r2SCAN run on Cu_Ta substitutional defect in amorphous Cu50Ta50, averaged over the different sites (remark: this method missed its lab check; a learned potential made the glass; only 2 sites gave a value; sites were chosen for an easy hop of the host's atom) finished: activation energy of the vacancy hop relative to that of Ta itself (difference in barriers minus vacancy binding) = 0.25 eV